Simulation summary

According to r2SCAN shifted to the HSE06 gap, O<sub>8</sub>Sr<sub>3</sub>Ta<sub>2</sub> (space group C2/c) has a refractive index at 589 nm normal to the ab plane of 1.88, a b-axis refractive index at 589 nm of 1.91 and a n (E ∥ a, λ = 589 nm) of 1.93.

At the r2SCAN+rVV10 shifted to the HSE06 gap level, C5H11NO5S (space group P-1) shows a refractive index at 589 nm for light polarized at 5° to a of 1.57, a refractive index at 589 nm in a direction 54° from the b axis of 1.59 and a principal refractive index at 589 nm (axis inclined 28° to c) of 1.63.

According to r2SCAN+U shifted to the HSE06 gap, FeO<sub>24</sub>P<sub>6</sub>Sn<sub>2</sub>Ti<sub>3</sub> (space group P1) has a refractive index at 589 nm for light polarized at 21° to a of 1.94, a refractive index at 589 nm in a direction 23° from the b axis of 1.95 and a principal refractive index at 589 nm (axis inclined 55° to c) of 1.96.

At the r2SCAN+rVV10 shifted to the HSE06 gap level, C12H14CuF3O2 (space group P-1) shows a refractive index at 589 nm for light polarized at 4° to a of 1.53, a refractive index at 589 nm in a direction 52° from the b axis of 1.75 and a principal refractive index at 589 nm (axis inclined 36° to c) of 1.92.

At the r2SCAN shifted to the HSE06 gap level, Ca<sub>3</sub>H<sub>2</sub>Si (space group Cmcm) shows a n (E ∥ a, λ = 589 nm) of 4.57, a b-axis refractive index at 589 nm of 5.31 and a n (E ∥ c, λ = 589 nm) of 4.12.

At the r2SCAN+rVV10 shifted to the HSE06 gap level, C<sub>12</sub>H<sub>11</sub>N<sub>5</sub>O<sub>6</sub>S (space group P-1) shows a refractive index at 589 nm for light polarized at 40° to a of 1.73, a refractive index at 589 nm for light polarized at 50° to a of 1.78 and a refractive index at 589 nm in a direction 36° from the b axis of 2.04.

According to r2SCAN shifted to the HSE06 gap, Cu<sub>2</sub>NbS<sub>4</sub>Tl (space group Ama2) has a n (E ∥ a, λ = 589 nm) of 2.76, a b-axis refractive index at 589 nm of 2.78 and a n (E ∥ c, λ = 589 nm) of 2.91.

According to r2SCAN+rVV10 shifted to the HSE06 gap, BRbSe<sub>3</sub> (space group P2<sub>1</sub>/c) has a n (E ∥ a, λ = 589 nm) of 2.16, a b-axis refractive index at 589 nm of 2.26 and a refractive index at 589 nm normal to the ab plane of 2.67.

According to r2SCAN+rVV10 shifted to the HSE06 gap, NpS<sub>4</sub>SnTl<sub>2</sub> (space group P2/m) has a principal refractive index at 589 nm (axis inclined 47° to c) of 3.21, a refractive index at 589 nm for light polarized at 30° to a of 3.29 and a b-axis refractive index at 589 nm of 3.34.

At the r2SCAN shifted to the HSE06 gap level, AgGaO<sub>7</sub>P<sub>2</sub> (space group P2<sub>1</sub>/c) shows a principal refractive index at 589 nm (axis inclined 35° to c) of 1.69, a b-axis refractive index at 589 nm of 1.69 and a refractive index at 589 nm for light polarized at 54° to a of 1.70.

At the r2SCAN+rVV10 shifted to the HSE06 gap level, C<sub>9</sub>H<sub>24</sub>Cl<sub>2</sub>N<sub>2</sub>O (space group P-1) shows a refractive index at 589 nm for light polarized at 32° to a of 1.58, a principal refractive index at 589 nm (axis inclined 42° to c) of 1.58 and a refractive index at 589 nm in a direction 23° from the b axis of 1.59.

According to r2SCAN shifted to the HSE06 gap, Ba<sub>3</sub>C<sub>4</sub>N<sub>8</sub>Na<sub>2</sub> (space group P2<sub>1</sub>/c) has a refractive index at 589 nm for light polarized at 3° to a of 1.82, a refractive index approximately perpendicular to (001) at a wavelength of 589 nm of 1.94 and a b-axis refractive index at 589 nm of 2.03.

According to r2SCAN+U shifted to the HSE06 gap, CaCr<sub>2</sub>LaO<sub>6</sub> (space group Pmn2<sub>1</sub>) has a n (E ∥ a, λ = 589 nm) of 2.05, a b-axis refractive index at 589 nm of 0.81 and a n (E ∥ c, λ = 589 nm) of 0.83.

According to r2SCAN+rVV10 shifted to the HSE06 gap, C8H8N4O2S (space group Cc) has a refractive index approximately perpendicular to (001) at a wavelength of 589 nm of 1.63, a b-axis refractive index at 589 nm of 1.82 and a refractive index at 589 nm for light polarized at 6° to a of 1.93.

According to r2SCAN+U shifted to the HSE06 gap, AlCoO<sub>6</sub>Te (space group C2/c) has a b-axis refractive index at 589 nm of 2.41, a refractive index at 589 nm for light polarized at 19° to a of 2.42 and a principal refractive index at 589 nm (axis inclined 19° to c) of 2.57.

At the r2SCAN shifted to the HSE06 gap level, AcBaN<sub>4</sub>Np (space group I4mm) shows a refractive index for 589 nm light polarised normal to the c axis of 3.65 and a n (E ∥ c, λ = 589 nm) of 3.25.

At the r2SCAN+rVV10 shifted to the HSE06 gap level, BiBr<sub>6</sub>Rh (space group C2) shows a principal refractive index at 589 nm (axis inclined 32° to c) of 2.41, a b-axis refractive index at 589 nm of 2.50 and a refractive index at 589 nm for light polarized at 12° to a of 2.50.

At the r2SCAN+rVV10 shifted to the HSE06 gap level, C<sub>18</sub>H<sub>20</sub>N<sub>2</sub>O<sub>4</sub>S<sub>2</sub> (space group P-1) shows a principal refractive index at 589 nm (axis inclined 47° to c) of 1.57, a refractive index at 589 nm for light polarized at 19° to a of 1.86 and a refractive index at 589 nm in a direction 36° from the b axis of 2.10.

According to r2SCAN shifted to the HSE06 gap, F<sub>3</sub>K<sub>2</sub>MoNaO<sub>3</sub> (space group P4<sub>2</sub>nm) has a refractive index for 589 nm light polarised normal to the c axis of 1.76 and a n (E ∥ c, λ = 589 nm) of 1.73.

According to r2SCAN+rVV10 shifted to the HSE06 gap, AuF<sub>2</sub>O<sub>6</sub>S<sub>2</sub> (space group P-1) has a principal refractive index at 589 nm (axis inclined 35° to c) of 1.58, a refractive index at 589 nm in a direction 53° from the b axis of 1.75 and a refractive index at 589 nm for light polarized at 12° to a of 1.95.

At the r2SCAN+rVV10 shifted to the HSE06 gap level, LaICl2 (space group P21/m) shows a n (E ∥ a, λ = 589 nm) of 2.07, a b-axis refractive index at 589 nm of 2.14 and a refractive index at 589 nm normal to the ab plane of 2.15.

According to r2SCAN+rVV10 shifted to the HSE06 gap, C16H18S2 (space group P-1) has a refractive index at 589 nm in a direction 17° from the b axis of 1.68, a refractive index at 589 nm for light polarized at 4° to a of 1.85 and a principal refractive index at 589 nm (axis inclined 14° to c) of 2.06.

According to r2SCAN shifted to the HSE06 gap, AcNb<sub>2</sub>O<sub>7</sub>Rb (space group P4/mmm) has a refractive index for 589 nm light polarised normal to the c axis of 2.04 and a n (E ∥ c, λ = 589 nm) of 2.07.

At the r2SCAN+rVV10 shifted to the HSE06 gap level, ClSTm (space group Pmmn) shows a n (E ∥ a, λ = 589 nm) of 2.15, a b-axis refractive index at 589 nm of 2.26 and a n (E ∥ c, λ = 589 nm) of 2.05.

At the r2SCAN+rVV10 shifted to the HSE06 gap level, Na2Tl3GaBr6 (space group C2/m) shows a refractive index at 589 nm for light polarized at 32° to a of 2.22, a b-axis refractive index at 589 nm of 2.23 and a principal refractive index at 589 nm (axis inclined 16° to c) of 2.27.

At the r2SCAN shifted to the HSE06 gap level, Sr2ZnHfS5 (space group Cmc21) shows a n (E ∥ a, λ = 589 nm) of 2.68, a b-axis refractive index at 589 nm of 2.57 and a n (E ∥ c, λ = 589 nm) of 2.49.

At the r2SCAN shifted to the HSE06 gap level, O<sub>11</sub>Ta<sub>2</sub>W<sub>2</sub> (space group C2) shows a refractive index approximately perpendicular to (001) at a wavelength of 589 nm of 1.95, a b-axis refractive index at 589 nm of 1.96 and a refractive index at 589 nm for light polarized at 8° to a of 2.01.

At the r2SCAN shifted to the HSE06 gap level, O<sub>2</sub>Sr (space group Pnma) shows a n (E ∥ a, λ = 589 nm) of 1.64, a b-axis refractive index at 589 nm of 1.66 and a n (E ∥ c, λ = 589 nm) of 1.82.

At the r2SCAN+U shifted to the HSE06 gap level, Cr(OH)F (space group P212121) shows a n (E ∥ a, λ = 589 nm) of 1.74, a b-axis refractive index at 589 nm of 1.74 and a n (E ∥ c, λ = 589 nm) of 1.72.

According to r2SCAN shifted to the HSE06 gap, AsInLi<sub>2</sub>S<sub>4</sub> (space group Imma) has a n (E ∥ a, λ = 589 nm) of 3.49, a b-axis refractive index at 589 nm of 3.25 and a n (E ∥ c, λ = 589 nm) of 3.31.

At the r2SCAN shifted to the HSE06 gap level, Na2SmSbS4 (space group P2/m) shows a refractive index approximately perpendicular to (001) at a wavelength of 589 nm of 2.70, a b-axis refractive index at 589 nm of 3.06 and a refractive index at 589 nm for light polarized at 5° to a of 3.10.

At the r2SCAN+rVV10 shifted to the HSE06 gap level, Al<sub>2</sub>CaSe<sub>4</sub> (space group I422) shows a refractive index for 589 nm light polarised normal to the c axis of 2.45 and a n (E ∥ c, λ = 589 nm) of 2.57.